DFT results

| Compound | Space group | System | Functional | Result |
|---|---|---|---|---|
| triclinic ordered AgCd0.5Hg1.5GaS4 | P1 | pressurized to 8 GPa | hybrid DFT (HSE06) | calculated band gap 1.89 eV |
| cubic sodium silver aluminum fluoride NaAg2AlF6 | Fm-3m | pressurized to 1.5 GPa | DFT (PBEsol) | calculated smallest direct gap 2.448 eV |